First-principles data

According to r2SCAN+rVV10, MoOCl4 on amorphous SiO2 carrying OSiMe3 and OH at 2.1 and 2.1 per nm², respectively (0.69 intact molecules per nm²) (remark: not checked against measurements; one small patch, and a learned potential made the glass; the surface is metastable, as it has a lower form) has an adsorption energy (negative if bound) of -0.60 eV.
According to r2SCAN ΔSCF, an O atom (neighbours Ga at 1.82 Å (which has 4 O), Ga at 1.87 Å (4 O), Zn at 2.05 Å (4 O); 3.23 Å from the defect) at an O vacancy holding one H (charge +1; as H on metal; the missing O was bonded to 1 In and 2 Ga; nearest metals Ga at 1.8 Å, In at 2.3 Å, Ga at 2.7 Å, In at 3.6 Å and In at 3.6 Å) in amorphous In-Ga-Zn-O (In:Ga:Zn = 4:1:1) (remark: not checked against measurements; a learned potential made the glass; without the cell's charged background, about 0.2 eV higher per unit of positive charge) has an O 1s XPS binding energy shift vs. the mean over O atoms in the defect-free film of 0.79 eV.
According to scalar-relativistic r2SCAN, the Ru + Au system (two neutral atoms in free space) (lowest state found, V(r)/(Z_1Z_2e²/4πε_0r)) (remark: not checked against measurements) has a screening function φ(0.9 Å) of 0.00770, a screening function φ(1 Å) of 0.00522, a screening function φ(1.1 Å) of 0.00357, a screening function φ(1.2 Å) of 0.00246, a screening function φ(1.3 Å) of 0.00170 and a screening function φ(1.4 Å) of 0.00116.
At the r2SCAN level, V_Si near the SiO2/Si(110) interface (depth 8.6 Å in Si (interface 1), site coordinated by 4 Si) (remark: one site in one model; the same calculation in HSE06 missed its lab check) shows a Fermi energy relative to the Si VBM at which charge states 0 and -1 are equally stable of 0.51 eV and a Fermi energy relative to the Si VBM at which charge states -1 and -2 are equally stable of 0.71 eV.
At the r2SCAN-D4//ωB97X-D3(BJ) level, gaseous GeF4(SMe2) (name: (dimethyl sulfide)tetrafluorogermanium) (remark: not checked against measurements) shows a vertical ionization potential of 10.25 eV, an adiabatic ionization energy (AIE) with the cation as a loose complex of fragments of 8.76 eV, an adiabatic electron affinity (AEA) with the anion as a loose complex of fragments of 1.34 eV and an anion vertical detachment energy (anion consists of loosely bound fragments) of 3.71 eV.
At the HSE06 level, a strontium substitutional on tungsten in tungstenite (tungsten disulfide) (P63/mmc) (remark: a further charge may be stable) shows a highest stable charge state of 0.00 e.
At the r2SCAN+rVV10 level, the P42/nmc tetragonal modification of HfO2 (pinned to the (101) surface mesh of the polar phase at +1% biaxial strain, own lowest-energy film orientation) shows a mean Bader charge on Hf atoms of 2.74 e and a mean Bader charge on O atoms of -1.37 e.
According to harmonic transition-state theory on RPBE//rev-vdW-DF2, the reaction Mo(PhEt)2* → Mo(PhEt)* + PhEt* on Mo(110) precovered with 9.1 H per nm² (1.75 nm² cell, PhEt: ethylbenzene) (remark: the path may rise further; any barrier to entering the layer is left out; only an estimate, as no saddle converged; may be too fast, as any rise to the separated fragments isn't counted) has a log₁₀ of the reaction probability per gas-surface collision at 300 °C, without blocking by the layer of -21.0.
According to ωB97M-V with measured sublimation enthalpies, the reaction IrH(CO)4(g) → Ir(s) + 4 CO(g) + 1/2 H2(g) (remark: this method missed its lab check) has a reaction enthalpy at 298 K of 1.50 eV.
At the r2SCAN level, an O atom (bonded to 1 Ga and 2 Zn; 2.92 Å from the defect) at interstitial H (charge -1; as a hydroxyl; nearest metals Zn at 2.5 Å, Zn at 2.5 Å, In at 2.6 Å, In at 2.9 Å and In at 3.0 Å) in amorphous In-Ga-Zn-O (In:Ga:Zn = 4:2:3) (remark: not checked against measurements; a learned potential made the glass; it may ionize in a larger cell; metals trap two of the electrons, and in HSE06 such forms are almost never as stable as charge +1; without the cell's charged background, about 0.2 eV higher per unit of positive charge; with the core hole its sign may differ) shows an initial-state O 1s core-level shift (CLS) from the mean O binding energy in the defect-free film of -0.19 eV and an initial-state O 1s core-level shift (CLS) from the same atom's binding energy in the pristine structure of 0.19 eV.
At the r2SCAN+rVV10+SOC level, B_Se point defect in suspended monolayer 2H-WSe2 (remark: such values missed their lab check) shows a donor level (+/0) above E_v of -0.34 eV, a donor level (+/0) below E_c of 1.75 eV, a position of the +1/0 defect transition level relative to E_vac of -5.43 eV, an acceptor level (0/-) above E_v of 0.45 eV, an acceptor level (0/-) below E_c of 0.96 eV and a position of the 0/-1 defect transition level relative to E_vac of -4.64 eV.
According to B3LYP-D4/C-PCM, the fourth intermediate in the aqueous cleavage of the Ti-O bond of Ti(OH)3-OTi(OH)3 (a cluster model of TiO2) by HO2⁻ (keeping its O-O bond) (3 further explicit waters, etchant at 1 mol/L, a path on which the metal first binds the new group; at this point: with the bond whole and a new group other than water on the metal) has a Ti–O distance to the leaving group of 2.134 Å.
According to r2SCAN-D4/SMD//B3LYP-D4, the aqueous cleavage of the Ge-Si bond of Ge(SiH3)F2-SiH3 (a cluster model of SiGe) by HF2⁻ (3 further explicit waters, etchant at 1 mol/L, associative path) (remark: this method missed its lab check; B3LYP-D4 and ωB97M-V disagree, so the saddle may be misplaced; ωB97M-V's barriers for Ge and SiGe are far above those from measured etch rates) has a free energy of activation ΔG_act (25 °C, max. rise from reactants or any prior minimum) of 129.0 kJ/mol and a log₁₀(k_TST/s⁻¹) per bond (25 °C, [etchant] = 1 M) of -9.8.
At the r2SCAN+SOC level, Lu4C7 (P21/c) (after r2SCAN structural relaxation, unit cell with a < c < b) (remark: its Fermi surface is small, so slight doping could change this greatly; it has a gap, or nearly one, in some functional, so may be no metal) shows a Fermi velocity averaged over the Fermi surface of 4.29 ×10⁵ m/s.
At the transition-state theory on rev-vdW-DF2//r2SCAN+rVV10 (no better than guessing on published processes) level, the initial uptake of triethylaluminium after the inhibitor aniline (100 Pa; a layer with a one-molecule gap in each cell wherever it stays) on clean W(110) vs. amorphous SiO2 with 4.1 OH/nm² (10 Pa precursor partial pressure) (remark: this method missed its lab check on sticking probabilities; first steps on ideal surfaces, not a film's selectivity; one patch of a glass that a learned potential made; the slab has a lower form; this approach missed its lab check on selectivity; uptake on W(110) may be too high) shows a log10 of the relative uptake rate on W(110) versus SiO2 at 150 °C of 0.0, a log10 of the relative uptake rate on W(110) versus SiO2 at 250 °C of 0.0 and a log10 of the relative uptake rate on W(110) versus SiO2 at 350 °C of 0.1.
According to r2SCAN+rVV10, ZrO2:Ca (3.12 cat%) in the monoclinic P21/c phase with compensating V_O on 1.56% of sites (in-plane lattice fixed to the polar phase's (001) plane at -1% biaxial strain, most stable orientation of this phase, one Zr31CaO63 special quasirandom structure) has a crystallographic density of 5.822 g cm⁻³ and an effective IR-active phonon frequency of 357 cm-1.
At the rev-vdW-DF2 level, the dissociation of Al(CH3CH(CH2)CH3)I* into Al(CH3CH(CH2)CH3)* and I* on Al/Sc-terminated Al3Sc(111) shows a breaking Al-I bond distance at the TS of 3.34 Å, a modulus of the imaginary harmonic frequency of the transition structure on a rigid slab of 45 cm-1, a q_ads(TS), net Bader charge of -0.42 e and an E_ZPE(TS) − E_ZPE(IS) of -0.01 eV.
At the ωB97M-V//r2SCAN+rVV10 level, the reaction H* + H* → H2(g) (recombinative desorption) at the two atoms of one dimer (C-H and C-H) on H-covered diamond(001)-2×1 (1.01 nm² surface cell) (remark: not checked against measurements) shows a reaction energy to the separated products of 3.94 eV, an energy change of reaction up to the adsorbed products of 3.86 eV and an energy of desorption of the gaseous product of 0.07 eV.
According to r2SCAN+rVV10//rev-vdW-DF2, the decomposition of surface-bound BHF2 to surface-bound BF2 and hydrogen adatom on W(110) (remark: not checked against measurements) has a reaction energy with each species adsorbed separately of 0.00 eV.
At the HSE06 on r2SCAN geometries level, an O atom (bonded to 1 In, 1 Ga and 2 Zn at 1.88 to 2.15 Å) in amorphous In-Ga-Zn-O (In:Ga:Zn = 2:1:1) (undefected host, quenched structure no. 7) (remark: such values missed their lab check; a learned potential made the glass) shows a NQCC C_Q for ¹⁷O of -2.70 MHz.
At the harmonic transition-state theory on RPBE//rev-vdW-DF2 level, the reaction Al(acac)(CH3)* → Al(acac)* + CH3* on Al/Ni-terminated NiAl(110) (acac: acetylacetonate) shows a log10 of the rate constant of the forward reaction in s⁻¹ at 200 °C of 2.1, a log10 of the rate constant of the forward reaction in s⁻¹ at 300 °C of 3.8, a log10 of the rate constant of the forward reaction in s⁻¹ at 400 °C of 5.1 and a log10 k_b (s⁻¹ per site, unit coverages) at 300 °C of 8.8.
At the TASK on r2SCAN geometries level, the growth-type intrinsic stacking fault (I1) on (0001) in indium nitride (P63mc) (normal strain of −3% across the plane (negative = compressive), σ_⊥ held at the resulting value and its work included, one per 47 Å in a periodic cell) (remark: not checked against measurements) shows a calculated narrowing of the energy gap E_g of 0.032 eV, a ΔE_VBM (E_VBM minus that of the perfect crystal) of 0.008 eV and a ΔE_c relative to the perfect crystal (positive = higher in energy) of -0.024 eV.
At the rev-vdW-DF2 level, the band of the Si-H stretch of SiH bonded to three Si (one mode per cell) at the reacting site after the step PH3(g) → PH2* + H* (at the two atoms of one dimer (bare Si and bare Si)) on silicon (001) (clean, 2x1 reconstruction) (cell area 2.4 nm²) (remark: the product may have lower forms) shows a harmonic vibrational wavenumber ν̃ of 2086 cm-1.
According to r2SCAN, an O atom (bonded to 2 In and 1 Zn; 3.72 Å from the defect) at an O vacancy holding one H (charge +1; as H on metal; the missing O was bonded to 1 In, 1 Ga and 1 Zn; nearest metals Ga at 2.0 Å, Zn at 2.0 Å, In at 2.5 Å, Zn at 3.2 Å and In at 3.4 Å) in amorphous InGaZnO4 (remark: not checked against measurements; a learned potential made the glass; without the cell's charged background, about 0.2 eV higher per unit of positive charge; with the core hole its sign may differ) has an initial-state O 1s core-level shift (CLS) from the mean O binding energy in the defect-free film of -0.31 eV and an initial-state O 1s core-level shift (CLS) from the same atom's binding energy in the pristine structure of 0.21 eV.